| compound | symmetry | case | functional | remark | result |
|---|---|---|---|---|---|
| OH-terminated amorphous HfO2 (6.7 OH nm⁻²) | - | reaction FC6H4NH2 → FC6H4NH2* (which only swaps a proton with the surface), 1.19 nm² cell, gas at 10 Pa | transition-state theory on r2SCAN+rVV10 | this method missed its lab check on sticking probabilities; a lower path may exist; one patch of a glass that a learned potential made; other bonds change too; the product can fall back, so it assumes a further step that takes 1 s; the saddle may be that of another motion; the step only swaps a proton, and leaves the molecule whole | log10 of the site-normalised net rate (s⁻¹) at 150 °C, parallel reactions not considered -0.5; log10 of the site-normalised net rate (s⁻¹) at 250 °C, parallel reactions not considered -1.6; log10 of the site-normalised net rate (s⁻¹) at 350 °C, parallel reactions not considered -3.6; log10 of the site-normalised net rate (s⁻¹) at 450 °C, parallel reactions not considered -5.0 |
| tungstenite (WS2) | P63/mmc, hexagonal | V_{S}–N_{S} center, 2H polytype, at the measured lattice, charge -1, atom: S with 3 W at 2.37 to 2.39 Å, 3.2 Å from the defect | HSE06 ΔSCF on r2SCAN geometries | such values missed their lab check, which had only other elements | S 2p binding energy shift with respect to the pristine bulk -0.57 eV |